Computed values

amorphous In-Ga-Zn-O (In:Ga:Zn = 1:4:1), O atom (bonded to 2 Ga and 1 Zn; 3.71 Å from the defect) at interstitial H (charge +1; as a hydroxyl; nearest metals Ga at 2.4 Å, Ga at 2.4 Å, Ga at 2.8 Å, Zn at 3.0 Å and Ga at 3.1 Å); DFT (r2SCAN) (remark: such values missed their lab check; a learned potential made the glass); ¹⁷O quadrupolar coupling constant C_Q 5.19 MHz; quadrupolar asymmetry parameter ηQ 0.55
orthorhombic perovskite ZrPbO3 in Pbam, #55, lithium interstitial defect (Li_i); DD-RSH-CAM (remark: this charge state isn't settled); nearest-neighbour Li–O distance, charge state -1 1.94 angstrom
Mg/W co-doped tetragonal HfO2 (P42/nmc) with 6.25% Mg and 6.25% W on the cation sites, unstressed, disorder represented by a single Hf28Mg2W2O64 quasirandom cell; DFT (PBEsol) (remark: the same calculation in r2SCAN+rVV10 missed its lab check; the tetragonal cell is distorted, and is tetragonal only on average); energy relative to the polar o-phase (Pca2_1) 38.5 meV per formula unit
HfI3 adsorbed on the Hf/N-terminated HfN(100) surface; detailed balance with unit sticking on RPBE//rev-vdW-DF2 (remark: the same calculation in rev-vdW-DF2 missed its lab check on binding energies); base-10 logarithm of the desorption rate constant in s⁻¹ at 200 °C -11.5; base-10 logarithm of the desorption rate constant in s⁻¹ at 300 °C -6.4; base-10 logarithm of the desorption rate constant in s⁻¹ at 400 °C -2.8
a-In-Ga-O (cation ratio In:Ga = 2:1), O atom (bonded to 3 In and 1 Ga; 2.81 Å from the defect) at interstitial H (charge -1; as a hydroxyl; nearest metals Ga at 2.4 Å, In at 2.7 Å, In at 2.8 Å, Ga at 2.8 Å and In at 3.0 Å); DFT (r2SCAN) (remark: not checked against measurements; a learned potential made the glass; it may ionize in a larger cell; metals trap two of the electrons, and in HSE06 such forms are almost never as stable as charge +1; without the cell's charged background, about 0.2 eV higher per unit of positive charge; with the core hole its sign may differ); initial-state chemical shift of the O 1s binding energy from its mean in the defect-free film -0.15 eV; initial-state O 1s core-level shift (CLS) from the same atom's binding energy in the pristine structure -0.12 eV
bare Mo(110), band of the skeletal bend at N bonded to two C and two Mo (mixed with the skeletal bend at Mo bonded to 10 Mo and N; one mode per cell) at the reacting site after the step SiH3(NiPr2) → SiH3* + NiPr2*, 1.1 nm² cell; r²SCAN+rVV10 (remark: such values missed their lab check in r2SCAN+rVV10; the product may have lower forms); harmonic wavenumber 578 cm⁻¹; harmonic vibrational frequency upon H-to-D isotopic substitution 534 cm⁻¹
gaseous TaF4(OtBu), name: (tert-butoxo)tetrafluorotantalum; G0W0@ωB97X-D3(BJ)//ωB97X-D3(BJ) (remark: not checked against measurements); IE of occupied level 13, numbered from the top with degenerate levels merged 16.6 eV; IE of occupied level 14, numbered from the top with degenerate levels merged 16.7 eV; IE of occupied level 15, numbered from the top with degenerate levels merged 16.7 eV; IE of occupied level 16, numbered from the top with degenerate levels merged 17.1 eV; IE of occupied level 17, numbered from the top with degenerate levels merged 17.2 eV; IE of occupied level 18, numbered from the top with degenerate levels merged 19.7 eV
zincblende SiC, silicon-site vanadium, most stable configuration of each charge state; hybrid DFT (HSE06) (remark: not checked against measurements); ΔEf (q = +1, EF = E_VBM) at a hydrostatic volume change ΔV/V0 = -1.5% 39 meV; ΔEf (q = +1, EF = E_VBM) at a hydrostatic volume change ΔV/V0 = +1.5% -37 meV; strain-induced change in formation energy of the defect in charge state +1 with the Fermi level at the valence band maximum, most favourable orientation, (001) biaxial strain of -2% 134 meV; strain-induced change in formation energy of the defect in charge state +1 with the Fermi level at the valence band maximum, most favourable orientation, (001) biaxial strain of +2% 67 meV; change in defect formation energy at -1% strain under uniaxial stress along [110] for charge state +1, most favorable orientation, Fermi level at the VBM 84 meV; change in defect formation energy at +1% strain under uniaxial stress along [110] for charge state +1, most favorable orientation, Fermi level at the VBM 19 meV
SiH3CH3* → SiH2CH3* + H* on F-precovered, Si-terminated NbSi2(10-12) (16.3 F/nm²), A = 1.53 nm²; harmonic transition-state theory on rev-vdW-DF2 (remark: this method missed its lab check on clean surfaces' barriers; the layer has a lower arrangement that the search missed; the surface itself rearranges; the layer rearranges into a higher form than its reference, and a lower one may exist; may include a further rebuilding of the surface); log10 of the reactive sticking probability at 300 °C, assuming no blocking by the layer -15.0
the reaction CH2C(CH2)NH* → CH2C(CH2)N* + H* on Al/Cu-terminated η2-CuAl(001) (axes b < c < a); rev-vdW-DF2 (remark: this method missed its lab check); Ea from the adsorbed reactant 1.70 eV
F-covered W(110) (14.2 F nm⁻², added to the bare surface), one impact of a neutral 25 eV Ar atom, θ = 0°, impact point 0.1 Å from the uppermost W atom, impact parameters 1.27 Å and 1.48 Å to two F atoms at +1.6 Å and +1.6 Å relative to the top, Ts = 0 K; r²SCAN molecular dynamics (remark: one trajectory, not a mean); maximum depth d_max of Ar below the topmost host atom (negative above it) -1.75 angstrom; closest approach d_min of the incident particle to any F atom 1.75 angstrom; closest approach d_min of the incident particle to any W atom 1.83 angstrom; highest single-atom tungsten recoil energy in the target 3.63 eV; highest single-atom fluorine recoil energy in the target 5.07 eV
elementary step *Al(CH3CH(CH2)CH3) → *Al + *CH3CH(CH2)CH3 on the Al termination of NiAl(100); r²SCAN+rVV10//rev-vdW-DF2 (remark: the same calculation in rev-vdW-DF2 missed its lab check; the barrier may be too low, as DFT didn't follow the whole path); Ea from the adsorbed reactant 0.70 eV
Nb2N in P-31m, #162, iridium interstitial defect (Ir_i); RPBE on r²SCAN geometries (remark: not checked against measurements; a lower, disordered structure isn't counted); heat of solution of Ir from bulk iridium 5.74 eV
hydrogen-passivated Si0.5Ge0.5(100)-2×1 surface (one H on each dimer atom), C atom (in C4H12NSi; bonded to 3 H and C; one of 2 alike) of the adsorbed product of the step Si-H* + SiH2(NEt2)2 → Si-SiH2(NEt2)* + HNEt2, coverage 0.82 × 10¹⁴ cm⁻²; PBEsol ΔSCF on r²SCAN+rVV10 geometries (remark: not checked against measurements; one random arrangement of the alloy; the product may have lower forms); ΔBE(C 1s) relative to the C bonded to 3 H and C in gaseous bis(diethylamino)silane -0.81 eV
unsupported (01-12) slab of corundum-type α-Al2O3 (space group R-3c) containing 8 cation layers, hkl referred to a 4.8×4.8×13.0 Å cell, p(2×2) surface cell, clean surfaces, 2 Mg substituting Al and 1 O vacancy per 97 Å², dopants at the film centre; r²SCAN on r²SCAN+rVV10 geometries (remark: not checked against measurements); solution energy (taking up rock-salt MgO and giving off corundum) 1.611 eV per Mg; size of the change in the vacuum-level discontinuity caused by doping 0.28 eV
a-In-Ga-O (cation ratio In:Ga = 1:2), O atom (bonded to 1 In and 2 Ga; 3.77 Å from the defect) at interstitial H (charge -1; as H on metal; nearest metals In at 1.8 Å, In at 2.0 Å, Ga at 2.7 Å, Ga at 2.9 Å and Ga at 3.0 Å); HSE06 on r²SCAN geometries (remark: such values missed their lab check; a learned potential made the glass; usually not the lowest form at this charge); ¹⁷O quadrupolar coupling constant C_Q 5.60 MHz
amorphous In-Ga-Zn oxide (In:Ga:Zn = 2:1:1), O atom (neighbours Ga at 1.85 Å (which has 4 O), Zn at 1.91 Å (4 O), In at 2.23 Å (5 O), In at 2.24 Å (6 O); 3.13 Å from the defect) at an O vacancy (charge +2; the missing O was bonded to 1 In and 2 Ga; nearest metals Ga at 1.7 Å, Ga at 2.2 Å, In at 2.3 Å, Zn at 3.1 Å and In at 3.3 Å), 1 eV broadening, energy scale calibrated to ZnO's measured peak; r²SCAN with half a core hole (remark: not checked against measurements; a learned potential made the glass; includes a lasting rearrangement of the glass); σ_peak (O K-edge absorption, 1st of 6 peaks) 0.78 Mb; O K-edge absorption cross section at the 2nd of 6 peaks 1.00 Mb; oxygen K-edge X-ray absorption cross section at peak 3 of 6 1.17 Mb; σ_peak (O K-edge, peak 4 of 6) 0.68 Mb; σ_peak (O K-edge, peak 5 of 6) 0.67 Mb; σ_peak (O K-edge, peak 6 of 6) 0.46 Mb
the aqueous cleavage of the Si-Ge bond of SiH2(OH)-GeH3 (a cluster model of SiGe) by water (helped by H3PO4), 3 further explicit waters, etchant at 1 mol/L, direct path with no adduct; LC-ωPBE-D3(BJ)/SMD//B3LYP-D4 (remark: this method missed its lab check; ωB97M-V's barriers for Ge and SiGe are far above those from measured etch rates); overall free-energy barrier ΔG‡ (25 °C, largest climb from the reactants or any earlier minimum) 114.4 kJ mol⁻¹; log₁₀(k_TST/s⁻¹) per bond (25 °C, [etchant] = 1 M) -7.2
bare ZrN(100), etch step CF4(g) → CF3 (on 2 Zr) + F (on 1 Zr) (CF4 breaking its C-F bond), 1.36 nm² cell; r²SCAN+rVV10 (remark: not checked against measurements; its electronic state is in doubt); E(TS) − E(adsorbed state) 0.67 eV; transition-state energy vs. reactants at infinite separation 0.33 eV; energy barrier for the back reaction 4.11 eV; overall activation energy, taken as the largest climb from any state to a later one 0.67 eV
amorphous In-Ga-Zn-O (In:Ga:Zn = 1:1:2), 18 Ga atoms, defect-free, melt-quenched sample 8; DFT (r2SCAN) (remark: such values missed their lab check; a learned potential made the glass); average magnitude of the ⁷¹Ga quadrupole coupling constant C_Q over all Ga atoms 13.8 MHz; magnitude of the ⁷¹Ga quadrupole coupling constant C_Q averaged over the 16 atoms with 4 O nearest neighbors 14.1 MHz
amorphous In-Ga-Zn-O (In:Ga:Zn = 5:1:6), Zn atom (bonded to 4 O; to 5 O without the defect; 2.70 Å from the defect) at an O vacancy (charge 0; the missing O was bonded to 1 In and 2 Zn; nearest metals In at 1.3 Å, Zn at 1.7 Å, Zn at 2.7 Å, Zn at 2.8 Å and Zn at 3.2 Å); LAK on r²SCAN geometries (remark: such values missed their lab check; a learned potential made the glass; includes a lasting rearrangement of the glass; the sign means little, as η is near 1); C_Q(⁶⁷Zn) -21.7 MHz
[Au(C2H8N2)(OH)] species in an aqueous medium, linear, singlet, ligand bound by 1 amine N; ligand, in any protonation state: ethylenediamine; ωB97M-V/SMD//B3LYP-D4 with no outer waters; energy of the highest occupied molecular orbital -9.392 eV; LUMO eigenvalue (state may have diffuse character) 1.111 eV; solvation energy ΔE_solv in implicit solvent -92.8 kJ mol⁻¹; molecular dipole moment 11.53 D
the gas-phase protolysis IrF6 + CH3CH2OH → Ir(CH3CH2O)F5 + HF; ωB97X-D3(BJ); r(Ir–F) of the reacting bond in the first reactant 1.83 angstrom; Mayer bond order (MBO) of the reactive Ir–F bond in the first reactant 0.96; Hirshfeld charge q_Ir in reactant 1 0.87 e; reacting H-O bond distance in reactant 2 0.96 angstrom; Mayer bond order in reactant 2 of the H–O bond involved in the reaction 0.98
H-terminated Ge(110) (one H per top Ge atom) with 6.6 H per nm² replaced by Br, reaction H(surface) + 1/2 Br2(g) → Br(surface) + 1/2 H2(g), cell area 1.36 nm²; r²SCAN+rVV10 (remark: this method missed its lab check on metals); avg. reaction energy, zero to current coverage -1.24 eV